Calculated properties

formula	symmetry	case	theory	result
Mo3Nb4Ru	P4/mmm	-	PBEsol	average DOS within approximately ±0.2 eV of the Fermi level 0.628 states/eV per atom; VRH shear modulus G 88.76 GPa; E_Hill 236.8 GPa; C11 402.9 GPa; C12 161.4 GPa; C13 148.6 GPa
AgAuS2	C2/m	uniaxial [100] strain of +1%	LDA	average DOS within approximately ±0.2 eV of the Fermi level 0.171 states/eV per atom; mean Fermi speed 4.737 10⁵ m/s; total energy per atom referenced to zero strain 0.136 meV atom⁻¹; σ (uniaxial, tension positive) 0.279 GPa
Mg5Y3	I4/mmm	-	PBEsol	average DOS within approximately ±0.2 eV of the Fermi level 0.813 states/eV per atom; VRH shear modulus G 25.17 GPa; E_Hill 63.18 GPa; C11 89.14 GPa; C12 0.94 GPa; C13 37.62 GPa
SrAlPt2Ga4	Amm2	on the lattice of SrMgPt2Ga4	PBEsol	average DOS within approximately ±0.2 eV of the Fermi level 0.373 states/eV per atom